First-principles data

* Rb2KNb3O9 [P3m1, #156]: HSE06 hybrid DFT mixing enthalpy with respect to R3m KNbO3 and R3m RbNbO3 2.375 meV/atom